{"compound": "ordered Mg0.4Zn0.6Pt", "space_group": "Cmmm", "method": "r2SCAN", "magnetic moment per atom [μB per atom]": 0.00}
{"compound": "LaLuCd2", "space_group": "Fm-3m", "method": "r2SCAN", "magnetic moment per atom [μB per atom]": 0.00}
{"compound": "SbPoCl", "space_group": "P63mc", "method": "HSE06+D3", "magnetic moment per atom [μB per atom]": 0.00}
{"compound": "Tc7CuSi13", "space_group": "Cc", "method": "r2SCAN", "magnetic moment per atom [μB per atom]": 0.00}
{"compound": "CaAlAs", "space_group": "I4/mmm", "method": "PBEsol", "magnetic moment per atom [μB per atom]": 0.00}
{"compound": "AlTeI", "space_group": "P63mc", "method": "r²SCAN+rVV10", "magnetic moment per atom [μB per atom]": 0.00}
{"compound": "Sr4Bi2O", "space_group": "I4/mmm", "method": "r²SCAN+rVV10", "magnetic moment per atom [μB per atom]": 0.00}
{"compound": "Li3YAs2", "space_group": "P-3m1", "method": "r2SCAN", "magnetic moment per atom [μB per atom]": 0.00}
{"compound": "LiHg2TaF8", "space_group": "P-1", "method": "HSE06", "magnetic moment per atom [μB per atom]": 0.00}
{"compound": "La(CN2)Cl", "space_group": "P21/m", "method": "r2SCAN", "magnetic moment per atom [μB per atom]": 0.00}
{"compound": "KTbGeS4", "space_group": "P21", "method": "r2SCAN", "remark": "4f moments left out", "magnetic moment per atom [μB per atom]": 0.00}
{"compound": "potassium hydroxide (KOH)", "space_group": "P21/c", "method": "HSE06", "magnetic moment per atom [μB per atom]": 0.00}
{"compound": "Sc2OsIn", "space_group": "P4/mmm", "method": "r2SCAN", "magnetic moment per atom [μB per atom]": 0.00}
{"compound": "Na4Pt3", "space_group": "P4/mmm", "method": "PBEsol", "magnetic moment per atom [μB per atom]": 0.00}
{"compound": "ScZn2", "space_group": "P6/mmm", "method": "r2SCAN", "magnetic moment per atom [μB per atom]": 0.00}
{"compound": "CsGaI4", "space_group": "I-4", "method": "r²SCAN+rVV10", "magnetic moment per atom [μB per atom]": 0.00}